Simulation summary

Crystal; Case; measured; Theory; Remark; Ionization potential [eV]
hexagonal lithium iodide(10-10) surface; 11.9-Å-thick slab; LiI (Fm-3m): ionisation energy = 7.3 eV (photoemission threshold); PBE; -; 6.6
BrI5MgSn; sheet; -; LDA; doubtful; 6.6